Computed values

Task: estimate the DFT-r2SCAN result for Sn₂Al₃CoY₃ (P-62m).
Answer: electron-phonon resistivity at 300 K 32.1 μΩ-cm

Q: What does DFT-PBEsol give for HfAuAg2 (I4/mmm)?
A: The electron-phonon resistivity at 300 K is 28.3 μΩ-cm.

Task: estimate the DFT-PBEsol result for AgZn (R-3m).
Answer: electron-phonon resistivity at 300 K 5.5 μΩ-cm
As measured, AgZn (phase not stated) has a resistivity of 6.2 μΩ cm (298 K).

Q: What does DFT-PBEsol give for AlB2-type scandium diboride?
A: The electron-phonon resistivity at 300 K is 7.6 μΩ-cm.
When it is measured, the resistivity is 55 μΩ cm (293 K, approximate, read from a figure).